First-principles data

formula & case & functional & remark & lower limit of log_10[R_uptake(Mo(110))/R_uptake(Ta₂O₅)] at 250 °C & upper limit of log10(R_Mo(110)/R_Ta₂O₅) for uptake at 250 °C \\
\hline
clean molybdenum (110) versus OH-terminated amorphous Ta₂O₅ (4.7 OH/nm²) & initial uptake of MoCl5 after the inhibitor butylphosphonic acid (100 Pa; a full layer wherever it stays), precursor at 10 Pa & transition-state theory on r2SCAN+rVV10 (no better than guessing on published processes) & this method missed its lab check on sticking probabilities; first steps on ideal surfaces, not a film's selectivity; one patch of a glass that a learned potential made; the limits are for a further step that takes 1 s or no time; the slab has a lower form; this approach missed its lab check on selectivity; uptake on Ta2O5 may be too high & -15.6 & 22.0 \\